Simulation summary

Within scalar-relativistic Hartree-Fock, a pair of neutral N and Sr atoms in vacuum (ΔE = E_pair − ΣE_atom, lowest electronic state identified) (remark: not checked against measurements) is found to have a pair interaction energy at an interatomic distance of 1 Å of 45.42 eV, a pair interaction energy at an interatomic distance of 1.1 Å of 28.31 eV, a pair interaction energy at an interatomic distance of 1.2 Å of 18.11 eV, a pair interaction energy at an interatomic distance of 1.3 Å of 12.06 eV, a pair interaction energy at an interatomic distance of 1.4 Å of 8.333 eV and a pair interaction energy at an interatomic distance of 1.5 Å of 5.891 eV.
a pair of neutral Ne and K atoms in vacuum (ΔE = E_pair − ΣE_atom, lowest electronic state identified) was studied in scalar-relativistic ωB97M-V (remark: not checked against measurements), where its pair interaction energy at an interatomic distance of 0.125 Å equals 9673.9 eV, its pair interaction energy at an interatomic distance of 0.15 Å equals 7107.7 eV, its pair interaction energy at an interatomic distance of 0.2 Å equals 4149.0 eV, its pair interaction energy at an interatomic distance of 0.25 Å equals 2603.7 eV, its pair interaction energy at an interatomic distance of 0.3 Å equals 1740.9 eV and its pair interaction energy at an interatomic distance of 0.35 Å equals 1232.2 eV.
Within scalar-relativistic ωB97M-V, an isolated system of two neutral silver atoms (ΔE = E_pair − ΣE_atom, lowest electronic state identified) (remark: not checked against measurements) is found to have a pair interaction energy at an interatomic distance of 1.4 Å of 44.77 eV, a pair interaction energy at an interatomic distance of 1.5 Å of 28.74 eV, a pair interaction energy at an interatomic distance of 1.6 Å of 18.00 eV, a pair interaction energy at an interatomic distance of 1.8 Å of 6.225 eV, a pair interaction energy at an interatomic distance of 2 Å of 1.206 eV and a pair interaction energy at an interatomic distance of 2.2 Å of -0.833 eV.
Within scalar-relativistic ωB97M-V, a pair of neutral Si and Te atoms in vacuum (ΔE = E_pair − ΣE_atom, lowest electronic state identified) (remark: not checked against measurements) is found to have a pair interaction energy at an interatomic distance of 0.6 Å of 807.0 eV, a pair interaction energy at an interatomic distance of 0.7 Å of 493.1 eV, a pair interaction energy at an interatomic distance of 0.8 Å of 301.3 eV, a pair interaction energy at an interatomic distance of 0.9 Å of 189.3 eV, a pair interaction energy at an interatomic distance of 1 Å of 123.2 eV and a pair interaction energy at an interatomic distance of 1.1 Å of 82.33 eV.
Within scalar-relativistic Hartree-Fock, a pair of neutral H and Te atoms in vacuum (ΔE = E_pair − ΣE_atom, lowest electronic state identified) (remark: not checked against measurements) is found to have a pair interaction energy at an interatomic distance of 0.6 Å of 74.73 eV, a pair interaction energy at an interatomic distance of 0.7 Å of 46.38 eV, a pair interaction energy at an interatomic distance of 0.8 Å of 28.75 eV, a pair interaction energy at an interatomic distance of 0.9 Å of 17.31 eV, a pair interaction energy at an interatomic distance of 1 Å of 9.834 eV and a pair interaction energy at an interatomic distance of 1.1 Å of 5.002 eV.
Within scalar-relativistic CCSD(T), a pair of neutral Mo and In atoms in vacuum (ΔE = E_pair − ΣE_atom, lowest electronic state identified) (remark: not checked against measurements) is found to have a pair interaction energy at an interatomic distance of 0.9 Å of 358.6 eV, a pair interaction energy at an interatomic distance of 1 Å of 228.5 eV, a pair interaction energy at an interatomic distance of 1.1 Å of 150.4 eV, a pair interaction energy at an interatomic distance of 1.2 Å of 101.0 eV, a pair interaction energy at an interatomic distance of 1.3 Å of 68.47 eV and a pair interaction energy at an interatomic distance of 1.4 Å of 46.14 eV.
a pair of neutral Sc and La atoms in vacuum (ΔE = E_pair − ΣE_atom, lowest electronic state identified) was studied in scalar-relativistic r²SCAN (remark: not checked against measurements), where its pair interaction energy at an interatomic distance of 0.3 Å equals 7558.0 eV, its pair interaction energy at an interatomic distance of 0.35 Å equals 5104.3 eV, its pair interaction energy at an interatomic distance of 0.4 Å equals 3597.7 eV, its pair interaction energy at an interatomic distance of 0.45 Å equals 2620.9 eV, its pair interaction energy at an interatomic distance of 0.5 Å equals 1920.7 eV and its pair interaction energy at an interatomic distance of 0.6 Å equals 1052.2 eV.
Within scalar-relativistic ωB97M-V, a pair of neutral He and Pt atoms in vacuum (ΔE = E_pair − ΣE_atom, lowest electronic state identified) (remark: not checked against measurements) is found to have a pair interaction energy at an interatomic distance of 0.35 Å of 702.3 eV, a pair interaction energy at an interatomic distance of 0.4 Å of 494.2 eV, a pair interaction energy at an interatomic distance of 0.45 Å of 353.7 eV and a pair interaction energy at an interatomic distance of 0.5 Å of 257.0 eV.
an isolated pair of neutral Mn and Rb atoms (lowest electronic state found, relative to the separate atoms) was studied in scalar-relativistic ωB97M-V (remark: not checked against measurements), where its pair interaction energy at an interatomic distance of 2 Å equals 3.510 eV, its pair interaction energy at an interatomic distance of 2.2 Å equals 2.223 eV, its pair interaction energy at an interatomic distance of 2.4 Å equals 1.491 eV, its pair interaction energy at an interatomic distance of 2.6 Å equals 1.050 eV, its pair interaction energy at an interatomic distance of 2.8 Å equals 0.794 eV and its pair interaction energy at an interatomic distance of 3 Å equals 0.421 eV.
a pair of neutral Na and Cs atoms in vacuum (ΔE = E_pair − ΣE_atom, lowest electronic state identified) was studied in scalar-relativistic CCSD(T) (remark: not checked against measurements), where its pair interaction energy at an interatomic distance of 0.2 Å equals 10577.8 eV, its pair interaction energy at an interatomic distance of 0.25 Å equals 6525.5 eV, its pair interaction energy at an interatomic distance of 0.3 Å equals 4344.7 eV, its pair interaction energy at an interatomic distance of 0.4 Å equals 2145.4 eV, its pair interaction energy at an interatomic distance of 0.45 Å equals 1553.8 eV and its pair interaction energy at an interatomic distance of 0.5 Å equals 1155.2 eV.
Within scalar-relativistic CCSD(T), a pair of neutral Fe and Ag atoms in vacuum (ΔE = E_pair − ΣE_atom, lowest electronic state identified) (remark: not checked against measurements) is found to have a pair interaction energy at an interatomic distance of 1.3 Å of 35.29 eV, a pair interaction energy at an interatomic distance of 1.5 Å of 14.79 eV, a pair interaction energy at an interatomic distance of 1.6 Å of 9.228 eV and a pair interaction energy at an interatomic distance of 1.8 Å of 3.232 eV.
a pair of neutral Be and N atoms in vacuum (ΔE = E_pair − ΣE_atom, lowest electronic state identified) was studied in scalar-relativistic Hartree-Fock (remark: not checked against measurements), where its pair interaction energy at an interatomic distance of 1.2 Å equals 2.048 eV and its pair interaction energy at an interatomic distance of 1.3 Å equals 0.347 eV.
Within scalar-relativistic LDA, a pair of neutral Li and Cr atoms in vacuum (ΔE = E_pair − ΣE_atom, lowest electronic state identified) (remark: not checked against measurements) is found to have a pair interaction energy at an interatomic distance of 0.7 Å of 65.99 eV, a pair interaction energy at an interatomic distance of 0.8 Å of 40.38 eV, a pair interaction energy at an interatomic distance of 0.9 Å of 24.78 eV, a pair interaction energy at an interatomic distance of 1 Å of 15.56 eV, a pair interaction energy at an interatomic distance of 1.1 Å of 10.26 eV and a pair interaction energy at an interatomic distance of 1.2 Å of 7.133 eV.
Within scalar-relativistic PBE0, an isolated pair of neutral B and Cs atoms (lowest electronic state found, relative to the separate atoms) (remark: not checked against measurements) is found to have a pair interaction energy at an interatomic distance of 0.6 Å of 363.6 eV, a pair interaction energy at an interatomic distance of 0.7 Å of 224.3 eV, a pair interaction energy at an interatomic distance of 0.8 Å of 146.5 eV, a pair interaction energy at an interatomic distance of 0.9 Å of 98.97 eV, a pair interaction energy at an interatomic distance of 1 Å of 67.38 eV and a pair interaction energy at an interatomic distance of 1.1 Å of 45.30 eV.
Within scalar-relativistic ωB97M-V, an isolated pair of neutral F and Lu atoms (lowest electronic state found, relative to the separate atoms) (remark: not checked against measurements) is found to have a pair interaction energy at an interatomic distance of 1.1 Å of 31.03 eV, a pair interaction energy at an interatomic distance of 1.2 Å of 16.51 eV, a pair interaction energy at an interatomic distance of 1.3 Å of 7.052 eV, a pair interaction energy at an interatomic distance of 1.4 Å of 0.926 eV, a pair interaction energy at an interatomic distance of 1.5 Å of -2.940 eV and a pair interaction energy at an interatomic distance of 1.6 Å of -5.271 eV.
a pair of neutral Ga and Ba atoms in vacuum (ΔE = E_pair − ΣE_atom, lowest electronic state identified) was studied in scalar-relativistic CCSD(T) (remark: not checked against measurements), where its pair interaction energy at an interatomic distance of 1.5 Å equals 28.98 eV, its pair interaction energy at an interatomic distance of 1.6 Å equals 20.31 eV, its pair interaction energy at an interatomic distance of 1.8 Å equals 10.06 eV, its pair interaction energy at an interatomic distance of 2 Å equals 4.970 eV, its pair interaction energy at an interatomic distance of 2.2 Å equals 2.403 eV and its pair interaction energy at an interatomic distance of 2.4 Å equals 0.903 eV.
an isolated pair of neutral Ge and Cd atoms (lowest electronic state found, relative to the separate atoms) was studied in scalar-relativistic PBE0 (remark: not checked against measurements), where its pair interaction energy at an interatomic distance of 0.8 Å equals 444.5 eV, its pair interaction energy at an interatomic distance of 0.9 Å equals 281.0 eV, its pair interaction energy at an interatomic distance of 1 Å equals 175.4 eV, its pair interaction energy at an interatomic distance of 1.1 Å equals 109.4 eV, its pair interaction energy at an interatomic distance of 1.2 Å equals 68.87 eV and its pair interaction energy at an interatomic distance of 1.3 Å equals 43.96 eV.
an isolated pair of neutral Mg and Fe atoms (lowest electronic state found, relative to the separate atoms) was studied in scalar-relativistic CCSD(T) (remark: not checked against measurements; less sure, as one determinant describes the pair poorly), where its pair interaction energy at an interatomic distance of 1.2 Å equals 24.18 eV.
Within scalar-relativistic CCSD(T), a pair of neutral Fe and Cs atoms in vacuum (ΔE = E_pair − ΣE_atom, lowest electronic state identified) (remark: not checked against measurements; less sure, as one determinant describes the pair poorly) is found to have a pair interaction energy at an interatomic distance of 1.8 Å of 5.892 eV.
Within scalar-relativistic CCSD(T), a pair of neutral Cr and Sr atoms in vacuum (ΔE = E_pair − ΣE_atom, lowest electronic state identified) (remark: not checked against measurements) is found to have a pair interaction energy at an interatomic distance of 1.4 Å of 21.90 eV, a pair interaction energy at an interatomic distance of 1.6 Å of 10.15 eV, a pair interaction energy at an interatomic distance of 2 Å of 3.317 eV, a pair interaction energy at an interatomic distance of 2.2 Å of 1.741 eV, a pair interaction energy at an interatomic distance of 2.4 Å of 0.753 eV and a pair interaction energy at an interatomic distance of 2.6 Å of 0.157 eV.
Within scalar-relativistic ωB97M-V, an isolated pair of neutral Ba and Lu atoms (lowest electronic state found, relative to the separate atoms) (remark: not checked against measurements) is found to have a pair interaction energy at an interatomic distance of 0.9 Å of 470.0 eV, a pair interaction energy at an interatomic distance of 1 Å of 302.5 eV, a pair interaction energy at an interatomic distance of 1.1 Å of 198.5 eV, a pair interaction energy at an interatomic distance of 1.2 Å of 133.2 eV, a pair interaction energy at an interatomic distance of 1.3 Å of 90.75 eV and a pair interaction energy at an interatomic distance of 1.4 Å of 62.18 eV.
Within scalar-relativistic MP2, a pair of neutral Pd and Ba atoms in vacuum (ΔE = E_pair − ΣE_atom, lowest electronic state identified) (remark: not checked against measurements) is found to have a pair interaction energy at an interatomic distance of 0.6 Å of 1953.3 eV, a pair interaction energy at an interatomic distance of 0.7 Å of 1133.4 eV, a pair interaction energy at an interatomic distance of 0.9 Å of 441.5 eV, a pair interaction energy at an interatomic distance of 1 Å of 274.1 eV, a pair interaction energy at an interatomic distance of 1.1 Å of 170.2 eV and a pair interaction energy at an interatomic distance of 1.2 Å of 106.0 eV.
a pair of neutral S and Y atoms in vacuum (ΔE = E_pair − ΣE_atom, lowest electronic state identified) was studied in scalar-relativistic r²SCAN (remark: not checked against measurements), where its pair interaction energy at an interatomic distance of 1.1 Å equals 77.23 eV, its pair interaction energy at an interatomic distance of 1.2 Å equals 50.27 eV, its pair interaction energy at an interatomic distance of 1.3 Å equals 32.83 eV, its pair interaction energy at an interatomic distance of 1.4 Å equals 20.93 eV, its pair interaction energy at an interatomic distance of 1.5 Å equals 12.28 eV and its pair interaction energy at an interatomic distance of 1.6 Å equals 6.039 eV.
an isolated pair of neutral Ba and Hf atoms (lowest electronic state found, relative to the separate atoms) was studied in scalar-relativistic r²SCAN (remark: not checked against measurements), where its pair interaction energy at an interatomic distance of 0.9 Å equals 478.9 eV and its pair interaction energy at an interatomic distance of 1 Å equals 306.5 eV.
a pair of neutral Al and Y atoms in vacuum (ΔE = E_pair − ΣE_atom, lowest electronic state identified) was studied in scalar-relativistic Hartree-Fock (remark: not checked against measurements), where its pair interaction energy at an interatomic distance of 0.2 Å equals 9543.7 eV, its pair interaction energy at an interatomic distance of 0.25 Å equals 5905.9 eV, its pair interaction energy at an interatomic distance of 0.3 Å equals 3847.0 eV, its pair interaction energy at an interatomic distance of 0.35 Å equals 2638.2 eV, its pair interaction energy at an interatomic distance of 0.4 Å equals 1894.3 eV and its pair interaction energy at an interatomic distance of 0.45 Å equals 1405.5 eV.
a pair of neutral Ga and Ta atoms in vacuum (ΔE = E_pair − ΣE_atom, lowest electronic state identified) was studied in scalar-relativistic LDA (remark: not checked against measurements; lacks spin-orbit coupling, which matters here), where its pair interaction energy at an interatomic distance of 1.6 Å equals 9.585 eV, its pair interaction energy at an interatomic distance of 1.8 Å equals 2.257 eV, its pair interaction energy at an interatomic distance of 2 Å equals -0.807 eV, its pair interaction energy at an interatomic distance of 2.2 Å equals -2.035 eV and its pair interaction energy at an interatomic distance of 2.4 Å equals -2.741 eV.
a pair of neutral Mg and Os atoms in vacuum (ΔE = E_pair − ΣE_atom, lowest electronic state identified) was studied in scalar-relativistic ωB97M-V (remark: not checked against measurements), where its pair interaction energy at an interatomic distance of 0.25 Å equals 8632.4 eV, its pair interaction energy at an interatomic distance of 0.3 Å equals 5493.3 eV, its pair interaction energy at an interatomic distance of 0.35 Å equals 3676.3 eV, its pair interaction energy at an interatomic distance of 0.4 Å equals 2561.5 eV, its pair interaction energy at an interatomic distance of 0.45 Å equals 1831.8 eV and its pair interaction energy at an interatomic distance of 0.5 Å equals 1328.3 eV.
Within scalar-relativistic MP2, a pair of neutral S and Ni atoms in vacuum (ΔE = E_pair − ΣE_atom, lowest electronic state identified) (remark: not checked against measurements) is found to have a pair interaction energy at an interatomic distance of 0.5 Å of 857.6 eV, a pair interaction energy at an interatomic distance of 0.7 Å of 272.3 eV, a pair interaction energy at an interatomic distance of 0.8 Å of 151.5 eV, a pair interaction energy at an interatomic distance of 0.9 Å of 87.45 eV, a pair interaction energy at an interatomic distance of 1 Å of 52.13 eV and a pair interaction energy at an interatomic distance of 1.1 Å of 31.09 eV.
an isolated pair of neutral O and Kr atoms (lowest electronic state found, relative to the separate atoms) was studied in scalar-relativistic Hartree-Fock (remark: not checked against measurements), where its pair interaction energy at an interatomic distance of 1 Å equals 45.09 eV, its pair interaction energy at an interatomic distance of 1.1 Å equals 26.88 eV, its pair interaction energy at an interatomic distance of 1.2 Å equals 16.43 eV, its pair interaction energy at an interatomic distance of 1.3 Å equals 10.51 eV, its pair interaction energy at an interatomic distance of 1.4 Å equals 7.217 eV and its pair interaction energy at an interatomic distance of 1.5 Å equals 5.431 eV.
a pair of neutral Tl and Bi atoms in vacuum (ΔE = E_pair − ΣE_atom, lowest electronic state identified) was studied in scalar-relativistic CCSD(T) (remark: not checked against measurements; less sure, as one determinant describes the pair poorly), where its pair interaction energy at an interatomic distance of 0.9 Å equals 702.7 eV.
Within scalar-relativistic ωB97M-V, an isolated pair of neutral Sb atoms (lowest electronic state found, relative to the separate atoms) (remark: not checked against measurements) is found to have a pair interaction energy at an interatomic distance of 0.8 Å of 749.1 eV, a pair interaction energy at an interatomic distance of 0.9 Å of 478.5 eV, a pair interaction energy at an interatomic distance of 1 Å of 303.3 eV, a pair interaction energy at an interatomic distance of 1.1 Å of 193.5 eV, a pair interaction energy at an interatomic distance of 1.2 Å of 125.1 eV and a pair interaction energy at an interatomic distance of 1.3 Å of 82.00 eV.
Within scalar-relativistic PBE0, a pair of neutral Li and Cs atoms in vacuum (ΔE = E_pair − ΣE_atom, lowest electronic state identified) (remark: not checked against measurements) is found to have a pair interaction energy at an interatomic distance of 1.4 Å of 13.39 eV, a pair interaction energy at an interatomic distance of 1.5 Å of 9.747 eV, a pair interaction energy at an interatomic distance of 1.6 Å of 7.146 eV, a pair interaction energy at an interatomic distance of 1.8 Å of 3.980 eV, a pair interaction energy at an interatomic distance of 2 Å of 2.339 eV and a pair interaction energy at an interatomic distance of 2.2 Å of 1.396 eV.